DFT results

According to r²SCAN+rVV10, monoclinic C₆H₂Br₂ClF [P2₁/c, no. 14] has a mean Bader charge (C) of 0.11 e, a mean Bader charge (H) of 0.12 e, a mean Bader charge (Br) of -0.03 e, a mean Bader charge (Cl) of -0.19 e and a mean Bader charge (F) of -0.68 e.